Simulation summary

| crystal | case | functional | remark | result |
|---|---|---|---|---|
| SiMe2(NMe2)2 adsorbed on TiN(111), with a full layer of O in the places of the next N | coverage 1.08 per nm², intact | vdW-DF2 | not checked against measurements; an idealized termination; a bond of the surface opens | adsorbate binding energy Eb (more negative = stronger binding) -1.84 eV |
| PhEt adsorbed on Mo(110) | PhEt: ethylbenzene | r2SCAN+rVV10//rev-vdW-DF2 | the same calculation in rev-vdW-DF2 missed its lab check | adsorption energy ΔE_ads (exothermic negative) -2.95 eV; formation energy ΔEf with respect to gaseous CH4 and H2 5.63 eV |
| dicobalt hexacarbonyl tert-butylacetylene adsorbed on dried amorphous SiO2, with strained, exposed Si and 1.4 free OH per nm² | coverage 0.69 per nm², intact | HSE06-D3//r2SCAN+rVV10 | the same calculation in r2SCAN+rVV10 missed its lab check; one small patch, and a learned potential made the glass; the surface is metastable, as it has a lower form | adsorbate binding energy Eb (more negative = stronger binding) -0.92 eV |
| Si(100)-(2×1) with one NH2 and one H on each dimer (NH2 all on the same side of the row) and adsorbed H2O | 0.85 intact molecules per nm² | RPA+rSE@PBEsol//r2SCAN+rVV10 | not checked against measurements | adsorbate binding energy Eb (more negative = stronger binding) -0.55 eV |
| PH3 adsorbed on Mo/N-terminated β-Mo2N(001) | - | rev-vdW-DF2 | this method missed its lab check | adsorption energy ΔE_ads (exothermic negative) -1.27 eV |
| Hf(NEtMe)4 adsorbed on 4H-SiC(0001), with one H on each top Si atom | 0.64 intact molecules per nm² | r2SCAN+rVV10 | not checked against measurements | adsorbate binding energy Eb (more negative = stronger binding) -0.61 eV |
| PH3 on clean C54-TiSi2(001) | 0.64 intact molecules per nm² | optB88-vdW | not checked against measurements; the thin slab distorts; the surface is metastable, as it has a lower form; at best metastable, as a reacted form is lower in r2SCAN+rVV10 | adsorbate binding energy Eb (more negative = stronger binding) -1.12 eV |
| Hf(MeCp)2Me(OMe) adsorbed on amorphous Si3N4 with 4.3 NH2 and 4.3 NH per nm² | 0.43 intact molecules per nm² | ωB97M-V//r2SCAN+rVV10 | not checked against measurements; one small patch, and a learned potential made the glass; the surface is metastable, as it has a lower form | adsorbate binding energy Eb (more negative = stronger binding) -1.13 eV |
| InMe3 adsorbed on bare GaN(10-10) | coverage 1.01 per nm², intact | ωB97M-V//r2SCAN+rVV10 | not checked against measurements; at best metastable, as a reacted form is lower in r2SCAN+rVV10 | adsorbate binding energy Eb (more negative = stronger binding) -1.87 eV |
| O-precovered Ru(0001) (7.5 O per nm²) with adsorbed PF3 | periodic surface cell of 1.59 square nanometres | optB88-vdW//rev-vdW-DF2 | the same calculation in rev-vdW-DF2 missed its lab check on clean surfaces | adsorption energy ΔE_ads (exothermic negative) -1.62 eV |
| CH3CCH adsorbed on Ni(111) | - | optB88-vdW//rev-vdW-DF2 | the same calculation in rev-vdW-DF2 missed its lab check | adsorption energy ΔE_ads (exothermic negative) -2.56 eV; formation energy ΔEf with respect to gaseous CH4 and H2 2.21 eV |
| Rh(acac)3 adsorbed on Rh(111) precovered with 3.8 NH per nm² | 1.57 nm² cell, acac: acetylacetonate | optB88-vdW//rev-vdW-DF2 | the same calculation in rev-vdW-DF2 missed its lab check on clean surfaces | adsorption energy ΔE_ads (exothermic negative) -1.55 eV; E_ads − E_ads(clean surface), positive if weaker 0.97 eV |
| N2H4 adsorbed on single-layer MoS2 without a substrate | 0.72 intact molecules per nm² | RPBE-D3//r2SCAN+rVV10 | not checked against measurements | adsorbate binding energy Eb (more negative = stronger binding) -0.26 eV |
| SiH3N(CH3)2/MoSi2(112) adsorption system (tetragonal phase, Si-terminated, 16.9 Si/nm² preadsorbed) | periodic surface cell of 1.24 square nanometres | rev-vdW-DF2 | this method missed its lab check on clean surfaces; the surface itself rearranges; the layer has a lower arrangement that the search missed | adsorption energy ΔE_ads (exothermic negative) -1.20 eV; E_ads − E_ads(clean surface), positive if weaker 0.08 eV |
| HNEtMe adsorbed on bare RuAl(110) | coverage 1.00 per nm², intact | r2SCAN+rVV10 | this method missed its lab check | adsorbate binding energy Eb (more negative = stronger binding) -1.49 eV |
| HF on the hydroxylated (111) surface of cubic bixbyite Y2O3, 3.1 bridging OH nm⁻² | 0.52 intact molecules per nm² | rev-vdW-DF2//r2SCAN+rVV10 | not checked against measurements; at best metastable, as a reacted form is lower in r2SCAN+rVV10; a bond of the surface opens | adsorbate binding energy Eb (more negative = stronger binding) -0.52 eV |